Calculated properties

r2SCAN meta-GGA gives La₂Mg₅ (space group Ibam) an ε″ (interband, 0.5 eV) of 79, an ε″ (interband, 0.75 eV) of 51, an ε″ (interband, 1 eV) of 31, an ε″ (interband, 1.25 eV) of 24, an ε″ (interband, 1.5 eV) of 25 and an ε″ (interband, 2 eV) of 20.

r2SCAN meta-GGA predicts that Sc₂HfInC (space group P4/mmm) has a magnitude of the Hf quadrupole coupling constant of 5271 MHz, a highest NQR transition frequency for Hf of 1129 MHz, an electric field gradient (EFG) Vzz at indium nuclei of -0.69 ×10²¹ V/m², an electric field gradient asymmetry η at the indium nucleus of 0.00, a magnitude of the In quadrupole coupling constant of 12.9 MHz and a highest NQR transition frequency for In of 2.14 MHz.